Nb4AuZnC2 (P-6m2) by r²SCAN → number of electrons in occupied 2p states per C atom 3.2, occupied C 2p band center relative to the Fermi level -4.60 eV
RbNbOBr2Cl2 (C2) by r2SCAN+rVV10 → valence-band separation E_v1 − E_v2 0.21 eV
Ba4GeP (I4_1/amd) by r²SCAN → number of electrons in occupied 5p states per Ba atom 6.0, occupied Ba 5p band center relative to the Fermi level -14.45 eV, number of electrons in occupied 4s states per Ge atom 1.7, occupied Ge 4s band center relative to the Fermi level -7.37 eV, number of electrons in occupied 4p states per Ge atom 4.3, occupied Ge 4p band center relative to the Fermi level -1.15 eV
HfRuZn4 (F-43m) by r²SCAN → minimum Zn–Zn interatomic distance 2.46 Å, distance between the nearest ruthenium and zinc atoms 2.89 Å, distance between the nearest hafnium and zinc atoms 2.90 Å
CdMnO2Cl (P21/m) by r2SCAN+U → average Cd Bader charge 1.30 e, average Mn Bader charge 1.79 e, average O Bader charge -1.20 e, average Cl Bader charge -0.68 e
NaRhUSe3 (Cmcm) by HSE → calculated VBM–CBM gap 0.00 eV
Ti5InSb2 (I4/mcm) by r²SCAN → electronic density of states at the Fermi level N(E_F) 0.69 per eV per atom
Eu2RhCuIn4 (Amm2) by r²SCAN → formation enthalpy -0.54 eV atom⁻¹
Sr2YPtO6 (P21/c) by r²SCAN → average Sr Bader charge 1.62 e, average Y Bader charge 2.18 e, average Pt Bader charge 1.83 e, average O Bader charge -1.21 e
C8H8O5 (P-1) by r2SCAN+rVV10 → calculated VBM–CBM gap 3.80 eV
CuAl2O4 (Cm) by HSE → calculated minimum direct energy gap 0.91 eV
gadolinite-(Y) (Y2Be2FeSi2O10) by r2SCAN+U → net spin moment 0.00 Bohr magnetons per atom
attakolite (CaMnAl4SiO3(PO4)3(OH)5) by r2SCAN+U shifted to the HSE06 gap → n_b(589 nm) 1.65, refractive index at 589 nm for light polarized at 30° to a 1.66, refractive index at 54° from [001] at a wavelength of 589 nm 1.67
Na2MgSi (P6_3/mmc) by r²SCAN → hole effective mass in the ab plane 0.42 m0, m*_h,∥c 25 m0
HfNb3V8 (P3m1) by r²SCAN → volume-normalized absorption cross section of a small nanosphere in water (400–700 nm) 9.7 μm²/μm³, volume-normalized absorption cross section of a small nanosphere in water (700–1350 nm) 3.1 μm²/μm³
Cs2Cu3TiF12 (P21/c) by HSE → calculated VBM–CBM gap 4.92 eV
Ca3Ga2GeSi (Imm2) by r²SCAN (remark: metallic, and in good metals electrons carry most of the heat) → Pugh ratio (K/G) 1.32, longitudinal sound velocity v_L 5.49 km s⁻¹, v_t 3.37 km s⁻¹, mean sound velocity v_m 3.72 km s⁻¹, characteristic Debye temperature Θ 385 K, κ_L,min 0.82 W/(m·K)
ZrTiTe3 (Cmc21) by r2SCAN+rVV10 → electronic density of states at the Fermi level N(E_F) 0.19 per eV per atom
Pb2I3Cl (P-3m1) by r2SCAN+rVV10 → distance between the nearest lead and chlorine atoms 2.94 Å, distance between the nearest lead and iodine atoms 3.23 Å
GdZnAsO (P4/nmm) by HSE → calculated minimum direct energy gap 1.78 eV
Rb2Cu2NiCl6 (P-1) by r2SCAN+U+rVV10 → distance between the nearest copper and chlorine atoms 2.17 Å, distance between the nearest nickel and chlorine atoms 2.40 Å, distance between the nearest rubidium and chlorine atoms 3.22 Å
MnCoNiGa (F-43m) by r²SCAN → real part of the dielectric constant at a wavelength of 633 nm 9.8, dielectric loss factor ε″ at 633 nm wavelength 24
Zr2W2C3 (C2/m) by r²SCAN → average Zr Bader charge 1.84 e, average W Bader charge 0.93 e, average C Bader charge -1.85 e
KVHBP2O9 (P-1) by r2SCAN+U → number of electrons in occupied 2p states per B atom 1.1, mean energy of the filled boron 2p states measured from the valence band edge -8.32 eV, number of electrons in occupied 3p states per P atom 1.1, mean energy of the filled phosphorus 3p states measured from the valence band edge -6.93 eV, number of electrons in occupied 2p states per O atom 5.0, mean energy of the filled oxygen 2p states measured from the valence band edge -4.67 eV
Co3V(PO4)4 (Pm) by r2SCAN+U shifted to the HSE06 gap → long-wavelength limit of the optical refractive index n_∞ 2.07, electronic dielectric constant 4.29, optical constant n at 589 nm 2.24, long-wavelength birefringence 0.299, double refraction for 589 nm light 0.178, threshold energy for direct absorption of 1 per micrometer 1.63 eV
NiSn (Pbam), 119Sn Mössbauer spectroscopy by r²SCAN → average isomer shift relative to CaSnO3 or SnO2 1.71 mm/s
Sc4Mg5In (C2/m) by r²SCAN → distance between the nearest scandium and indium atoms 3.04 Å, distance between the nearest scandium and magnesium atoms 3.05 Å, minimum Mg–Mg interatomic distance 3.08 Å
Sr2AuGe (P4/mmm) by r²SCAN → real part of the dielectric constant at a wavelength of 633 nm -7.3, dielectric loss factor ε″ at 633 nm wavelength 9.7
C3H14F5N (P-1) by r2SCAN+rVV10 shifted to the HSE06 gap → threshold energy for direct absorption of 1 per micrometer 9.94 eV, calculated absorption onset relative to the band gap 0.18 eV, threshold energy for direct absorption of 10 per micrometer 10.53 eV, 589 nm absorption coefficient due to k-conserving transitions 0.00 per μm, photovoltaic efficiency limit of a 0.5 μm film from direct optical transitions 0.0 %
NaPuVCl6 (P-31c) by r2SCAN+U+rVV10 → net spin moment 0.33 Bohr magnetons per atom
CaMg2VF8 (Cmmm) by r2SCAN+U → distance between the nearest magnesium and fluorine atoms 1.96 Å, distance between the nearest vanadium and fluorine atoms 2.08 Å, distance between the nearest calcium and fluorine atoms 2.21 Å
Ta6Mo2Os (C2/m) by r²SCAN → distance between the nearest tantalum and molybdenum atoms 2.74 Å, distance between the nearest tantalum and osmium atoms 2.76 Å